First-principles data

crystal, symmetry, system, method, remark, smallest-magnitude principal value of the ²⁹Si hyperfine tensor [MHz], middle principal silicon-29 HFC value by magnitude [MHz], ²⁹Si principal hyperfine coupling constant of largest magnitude [MHz]
diamond cubic Si, Fd-3m, "Ga on Si's site next to a vacancy of Si, charge -1, spin 1, about C3v symmetry, nucleus: Si with 4 Si at 2.35 to 2.37 Å, 2.37 Å from the atom with the most spin, mean of 6 alike", HSE06 hybrid DFT, the isotropic part lacks core polarization, -6.22, -7.03, -13.2